At the r²SCAN+rVV10 level, monoclinic C9H16O5S (space group P2_1) shows a nearest neighbours (H–O) of 0.98 Å, a nearest neighbours (C–H) of 1.09 Å, a nearest neighbours (H–S) of 1.35 Å and a nearest neighbours (C–O) of 1.40 Å. According to r2SCAN meta-GGA, rhombohedral intermetallic Ce2Ni3Os (space group R-3m) has a nearest neighbours (Ni–Ni) of 2.51 Å, a nearest neighbours (Ni–Os) of 2.61 Å and a nearest neighbours (Ce–Os) of 2.94 Å. At the r2SCAN meta-GGA level, tetragonal intermetallic Ca2MgRh4Ga3 (space group P-4m2) shows a nearest neighbours (Rh–Ga) of 2.45 Å, a nearest neighbours (Mg–Rh) of 2.53 Å and a nearest neighbours (Ca–Rh) of 3.19 Å. At the r2SCAN meta-GGA level, rhombohedral Ba2Mg(BO3)2 (space group R-3m) shows a nearest neighbours (B–O) of 1.39 Å, a nearest neighbours (Mg–O) of 2.12 Å and a nearest neighbours (Ba–O) of 2.74 Å. According to r2SCAN meta-GGA, monoclinic magnesium palladium silicide (Mg8Pd2Si) (space group C2/m) has a nearest neighbours (Mg–Pd) of 2.67 Å and a nearest neighbours (Mg–Si) of 2.72 Å. According to r2SCAN meta-GGA, tetragonal lanthanum cobalt iridium arsenide (La2Co3IrAs4) (space group P-4m2) has a nearest neighbours (Co–As) of 2.36 Å, a nearest neighbours (Ir–As) of 2.50 Å and a nearest neighbours (La–As) of 3.14 Å. At the r2SCAN meta-GGA level, Pd3Pt4Ag2 (space group P3m1) shows a nearest neighbours (Pt–Ag) of 2.71 Å, a nearest neighbours (Ag–Ag) of 2.75 Å, a nearest neighbours (Pd–Pd) of 2.75 Å and a nearest neighbours (Pt–Pt) of 2.75 Å. According to r2SCAN meta-GGA, CsCl-type HoAu has a nearest neighbours (Ho–Au) of 3.08 Å. According to r2SCAN meta-GGA, monoclinic intermetallic TaW2 (space group C2/m) has a nearest neighbours (W–W) of 2.73 Å and a nearest neighbours (Ta–W) of 2.78 Å. According to r2SCAN meta-GGA, tetragonal intermetallic HfTa2Mo (space group P4/mmm) has a nearest neighbours (Ta–Mo) of 2.76 Å and a nearest neighbours (Hf–Ta) of 3.01 Å. At the r2SCAN meta-GGA level, Y2MnRh3Ge4 (space group P-4m2) shows a nearest neighbours (Rh–Ge) of 2.42 Å, a nearest neighbours (Mn–Ge) of 2.53 Å and a nearest neighbours (Y–Ge) of 3.16 Å. At the r2SCAN meta-GGA level, rhombohedral intermetallic La2PtAl3 (space group R-3m) shows a nearest neighbours (Pt–Al) of 2.81 Å and a nearest neighbours (La–Al) of 3.29 Å. At the r2SCAN meta-GGA level, orthorhombic intermetallic BaCaMg10 (space group Pmmm) shows a nearest neighbours (Mg–Mg) of 3.04 Å, a nearest neighbours (Ca–Mg) of 3.48 Å and a nearest neighbours (Ba–Mg) of 3.64 Å. According to r2SCAN meta-GGA, SrRh2Ga2 (space group Fddd) has a nearest neighbours (Rh–Ga) of 2.41 Å and a nearest neighbours (Sr–Rh) of 3.29 Å. At the r²SCAN+rVV10 level, Rb3CeEr2S6 (space group C2/m) shows a nearest neighbours (Er–S) of 2.74 Å, a nearest neighbours (Ce–S) of 2.85 Å and a nearest neighbours (Rb–S) of 3.25 Å. According to r2SCAN meta-GGA, tetragonal sodium neptunium tungsten oxide (NaNpW2O8) (space group I-4) has a nearest neighbours (W–O) of 1.79 Å, a nearest neighbours (Np–O) of 2.45 Å and a nearest neighbours (Na–O) of 2.50 Å. At the r2SCAN meta-GGA level, monoclinic intermetallic La2RhAgIn (space group P2_1/m) shows a nearest neighbours (Rh–In) of 2.74 Å, a nearest neighbours (La–Rh) of 2.84 Å and a nearest neighbours (Ag–In) of 2.94 Å. At the r2SCAN meta-GGA level, cubic sodium neptunium fluoride (NaNpF6) (space group Fm-3m) shows a nearest neighbours (Np–F) of 2.07 Å and a nearest neighbours (Na–F) of 2.28 Å. At the r2SCAN meta-GGA level, tetragonal intermetallic Ca5RhAu4 (space group P4/mmm) shows a nearest neighbours (Ca–Rh) of 2.99 Å and a nearest neighbours (Ca–Au) of 3.11 Å. According to r2SCAN meta-GGA, orthorhombic intermetallic HfPtAu2 (space group Pmmn) has a nearest neighbours (Au–Au) of 2.79 Å and a nearest neighbours (Hf–Pt) of 2.79 Å. At the r2SCAN meta-GGA level, orthorhombic intermetallic Sr3Ag3Zn8 (space group Immm) shows a nearest neighbours (Zn–Zn) of 2.65 Å, a nearest neighbours (Ag–Zn) of 2.67 Å and a nearest neighbours (Sr–Zn) of 3.16 Å. According to r²SCAN+rVV10, monoclinic lithium cerium thorium telluride (Li3CeTh2Te6) (space group C2/m) has a nearest neighbours (Li–Te) of 2.98 Å, a nearest neighbours (Th–Te) of 3.16 Å and a nearest neighbours (Ce–Te) of 3.20 Å. At the r2SCAN meta-GGA level, trigonal Rb3CmV2O8 (space group P-3m1) shows a nearest neighbours (V–O) of 1.65 Å, a nearest neighbours (Cm–O) of 2.33 Å and a nearest neighbours (Rb–O) of 2.72 Å. At the r2SCAN meta-GGA level, cubic aluminum chromium sulfide (AlCr4S8) (space group F-43m) shows a nearest neighbours (Al–S) of 2.27 Å and a nearest neighbours (Cr–S) of 2.34 Å. According to r²SCAN+rVV10, C14H20CoN8O8 (space group P-1) has a nearest neighbours (O–H) of 0.97 Å, a nearest neighbours (C–H) of 1.08 Å, a nearest neighbours (N–N) of 1.17 Å, a nearest neighbours (C–O) of 1.25 Å, a nearest neighbours (C–N) of 1.34 Å and a nearest neighbours (C–C) of 1.37 Å. According to r2SCAN meta-GGA, tetragonal Y2Ta2GeSi (space group P4mm) has a nearest neighbours (Ta–Si) of 2.71 Å, a nearest neighbours (Ta–Ge) of 2.77 Å, a nearest neighbours (Y–Ge) of 2.96 Å and a nearest neighbours (Y–Si) of 2.97 Å. At the r2SCAN meta-GGA level, triclinic Ga(SO4)F (space group P-1) shows a nearest neighbours (S–O) of 1.47 Å and a nearest neighbours (Ga–F) of 1.90 Å. According to r²SCAN+rVV10, rhombohedral intermetallic RbNaLiBi (space group R3m) has a nearest neighbours (Li–Bi) of 2.97 Å, a nearest neighbours (Na–Li) of 3.13 Å and a nearest neighbours (Rb–Na) of 3.56 Å. According to r2SCAN meta-GGA, rhombohedral sodium cerium holmium sulfide (Na4CeHo3S8) (space group R-3m) has a nearest neighbours (Ho–S) of 2.74 Å, a nearest neighbours (Ce–S) of 2.83 Å and a nearest neighbours (Na–S) of 2.87 Å. At the r²SCAN+rVV10 level, Ba2I3Br (space group C2/m) shows a nearest neighbours (Ba–Br) of 3.25 Å and a nearest neighbours (Ba–I) of 3.44 Å. At the r²SCAN+rVV10 level, buckhornite (Pb2BiAuTe2S3) shows a nearest neighbours (Bi–S) of 2.61 Å, a nearest neighbours (Au–Te) of 2.68 Å and a nearest neighbours (Pb–S) of 2.81 Å. At the r²SCAN+U level, CaTbMo2O8 (space group I-4) shows a nearest neighbours (Mo–O) of 1.78 Å, a nearest neighbours (Tb–O) of 2.32 Å and a nearest neighbours (Ca–O) of 2.43 Å.